{"compound": "LaTeCl", "space_group": "P4/nmm", "system": "electrons", "method": "HSE06 with spin–orbit coupling", "peak relaxation-time-normalized power factor at 300 K [×10¹⁰ W/(m K² s)]": 2.9, "peak relaxation-time-normalized power factor at 600 K [×10¹⁰ W/(m K² s)]": 7.9, "peak relaxation-time-normalized power factor at 900 K [×10¹⁰ W/(m K² s)]": 14}
{"compound": "Ca2NBr (calcium nitride bromide)", "space_group": "R-3m", "system": "hole carriers", "method": "HSE06 with spin–orbit coupling", "remark": "The holes are so heavy that they may hop rather than move in bands, which the calculation assumes", "peak relaxation-time-normalized power factor at 300 K [×10¹⁰ W/(m K² s)]": 36, "peak relaxation-time-normalized power factor at 600 K [×10¹⁰ W/(m K² s)]": 34, "peak relaxation-time-normalized power factor at 900 K [×10¹⁰ W/(m K² s)]": 35}
{"compound": "Li2CdSiO4", "space_group": "Pmn21", "system": "electrons", "method": "HSE06 with spin–orbit coupling", "peak relaxation-time-normalized power factor at 300 K [×10¹⁰ W/(m K² s)]": 2.8, "peak relaxation-time-normalized power factor at 600 K [×10¹⁰ W/(m K² s)]": 7.7, "peak relaxation-time-normalized power factor at 900 K [×10¹⁰ W/(m K² s)]": 14}
{"compound": "CuAuTeSe3", "space_group": "P21/m", "system": "holes", "method": "HSE06 with spin–orbit coupling", "maximum power factor divided by relaxation time at 600 K with a Seebeck coefficient magnitude of at least 100 μV/K [×10¹⁰ W/(m K² s)]": 12}